First-principles data

Q: What does r²SCAN give for the (100) surface of LaPdSb₂ (No. 129) (film thickness 8.9 Å)?
A: The workfunction is 3.83 eV.

Q: What does GGA-PBEsol give for the (101) surface of YB2C2 (I4/mcm) (8.5 Å film)?
A: The workfunction is 3.39 eV.

Task: estimate the LDA result for a thin (110)-oriented layer of In₂Te (around 12 angstroms thick, outermost indium swapped out for silver) (remark: doubtful).
Answer: workfunction 4.59 eV

Q: What does HSE12s+SOC give for a (110) film of ScPt2In (about 7 Å thick, with Cd for the outermost In) (remark: doubtful)?
A: The workfunction is 4.52 eV.

Task: estimate the GGA-PBEsol result for the (11-20) surface of Mg₄IrPdIn₂ (No. 187) (film thickness 4.6 Å).
Answer: workfunction 3.77 eV

Task: estimate the BEEF-vdW result for the (110) surface of Co₂AlSi (No. 225) (film thickness 5.9 Å).
Answer: workfunction 5.06 eV

Task: estimate the vdW-DF-cx result for a thin (0001)-oriented layer of Au₃Cu (thickness ≈ 12 Å, indexed as {0001} in the underlying hexagonal cell, Ag substituted for the outermost Au).
Answer: workfunction 4.84 eV

Q: What does GGA-PBEsol give for the (11-20) surface of CaAu₂Al (No. 166) (film thickness 8.9 Å)?
A: The workfunction is 4.04 eV.

Task: estimate the N12 result for the (110) surface of Pb6S5 (C2/m) (17.6 Å film).
Answer: workfunction 2.78 eV

Q: What does GGA-PBEsol give for the (110) surface of ordered MgZr₀.₅Ti₀.₅ (No. 99) (film thickness 10.5 Å)?
A: The workfunction is 3.61 eV.

Task: estimate the GGA-PBEsol result for the (11-20) surface of LaPtPdIn (No. 187) (film thickness 6.9 Å).
Answer: workfunction 3.61 eV

Q: What does HISS give for the (100) surface of VMo4 (C2/m) (18.9 Å film)?
A: The workfunction is 4.16 eV.

Q: What does r²SCAN give for a neutral Lu vacancy in a sheet of LuScS₂Br₂ (36-atom supercell) (remark: doubtful)?
A: The workfunction is 7.08 eV.

Q: What does r2SCAN+SOC give for the (110) surface of La₂IrPd (No. 123) (film thickness 7.6 Å)?
A: The workfunction is 2.97 eV.

Q: What does HSE give for a thin (100)-oriented layer of FeCo₄Ge (≈15-Å-thick layer with the outermost Co substituted by Pt, indices in the ordered crystal's lattice basis) (remark: doubtful)?
A: The workfunction is 4.80 eV.

Task: estimate the MGGAC result for a thin (11-20)-oriented layer of BaCu₂Al (≈13-Å-thick layer with the outermost Ba substituted by La, indices in the ordered crystal's lattice basis).
Answer: workfunction 3.92 eV